InGaZnO4 in the amorphous state, O atom (bonded to 1 In, 1 Ga and 2 Zn; 3.10 Å from the defect) at interstitial H (charge +1; as a hydroxyl; nearest metals Zn at 2.3 Å, Zn at 2.3 Å, Zn at 2.6 Å, Zn at 2.6 Å and In at 2.8 Å) | r²SCAN (remark: not checked against measurements; a learned potential made the glass; without the cell's charged background, about 0.2 eV higher per unit of positive charge; with the core hole its sign may differ) | O 1s XPS binding energy shift (initial-state approximation) referenced to the mean of all O sites in the defect-free film: -0.02 eV | defect-induced initial-state shift in the O 1s binding energy of the same atom: 0.07 eV